DFT results

| Formula | Space group | System | Theory | Remark | Result |
|---|---|---|---|---|---|
| LaIrRhAs2 | Cmme | P substituting for As (4-fold site), 1 in 12 | DFT-PBEsol | - | average DOS within approximately ±0.4 eV of the Fermi level 0.580 states/eV per atom |
| tetragonal Cs₂WOBrCl₄ | I4mm | - | DFT-PBEsol | doubtful: the average over energy may be far from the value at the Fermi level itself, and can even change the other way | average DOS within approximately ±0.4 eV of the Fermi level 0.292 states/eV per atom |
| Nb13W3 | Amm2 | neutral Nb vacancy (site 6 of 7), 32-atom cell | HISS | - | average DOS within approximately ±0.4 eV of the Fermi level 0.906 states/eV per atom |
| tetragonal Ba₄Ca₃Mg | P4/mmm | neutral Ca vacancy (12-fold site), 32 atoms per supercell | DFT-HSE06 | - | average DOS within approximately ±0.4 eV of the Fermi level 1.126 states/eV per atom |
| rhombohedral PdRuF₆ | R3̄ | Fe at the Ru position, site fraction 1/4 | DFT (LDA) | - | average DOS within approximately ±0.4 eV of the Fermi level 0.634 states/eV per atom; spin polarization near E_F -24.80 %; net magnetic moment of the simulation cell (spin only) 5.083 Bohr magnetons; maximum spin magnetic moment on a single atom 3.723 Bohr magnetons |
| tetragonal La₂Rh₃AuGa₄ | P4̄m2 | neutral La vacancy, 30 atoms per supercell | DFT-HSE06 | - | average DOS within approximately ±0.4 eV of the Fermi level 0.537 states/eV per atom |
| trigonal TaSn₂S₂Se₄ | P3m1 | - | HSEsol | - | average DOS within approximately ±0.4 eV of the Fermi level 0.198 states/eV per atom |
| orthorhombic MgAu₂Zn | Immm | - | AM05 | - | average DOS within approximately ±0.4 eV of the Fermi level 0.242 states/eV per atom |
| orthorhombic Ta₃W₁₃ | Amm2 | Hf at the Ta position (next to 2 Ta and 6 W), site fraction 1/6 | TM | - | average DOS within approximately ±0.4 eV of the Fermi level 0.392 states/eV per atom |
| orthorhombic NbTe₅ | Cmcm | Ta at the Nb position, site fraction 1/6 | HSE06+D3(BJ) | doubtful: the cells may differ in a second way, such as a distortion that only some of them made, so their differences needn't come from the stated change | average DOS within approximately ±0.4 eV of the Fermi level 0.309 states/eV per atom |
| MgPtAl5 | P4/mmm | - | r2SCAN+SOC | - | average DOS within approximately ±0.4 eV of the Fermi level 0.312 states/eV per atom |
| rock-salt NbC | Fm-3m | Pt substituting for Nb, 1 in 27 | DFT (LDA) | - | average DOS within approximately ±0.4 eV of the Fermi level 0.393 states/eV per atom |
| orthorhombic PdCu₂Se₄ | Imma | neutral antisite Cu on the Se sublattice (next to 2 Cu and 2 Pd), 28 atoms per supercell | rev-vdW-DF2 | - | average DOS within approximately ±0.4 eV of the Fermi level 0.608 states/eV per atom |
| trigonal TiSn₃S₇Te | P3m1 | - | HSE06+D3(BJ) | - | average DOS within approximately ±0.4 eV of the Fermi level 0.199 states/eV per atom |
| zinc-blende InBi | - | - | LAK | - | average DOS within approximately ±0.4 eV of the Fermi level 0.080 states/eV per atom |
| orthorhombic Ti₃WSi₈ | C222 | - | DFT-r2SCAN | - | average DOS within approximately ±0.4 eV of the Fermi level 0.321 states/eV per atom |